Within HISS, an O vacancy in amorphous In-Sn-Zn oxide (In:Sn:Zn = 4:1:1) (remark: a learned potential made the glass; not checked against measurements; some of its traps are shallow in r2SCAN, and may ionise in a larger cell; leaves out sites that trap nothing; at some sites another trap is over 1 eV lower) is found to have a std. dev. of the charge-state transition level ε(+2/0) over sites of 0.46 eV, a standard deviation over sites of the transition level ε(+2/0), including any exothermic hop at each charge of 0.40 eV and a site-to-site standard deviation of the ε(+2/0) charge-transition level, both charge states at the same site of 0.36 eV.
Within HSE06 (relaxed in HSE06), Cl on O's site in amorphous In-Ga-Zn oxide (In:Ga:Zn = 3:2:1) (remark: a learned potential made the glass; not checked against measurements; some of its traps are shallow in r2SCAN, and may ionise in a larger cell) is found to have a std. dev. of the charge-state transition level ε(+1/-1) over sites of 0.27 eV.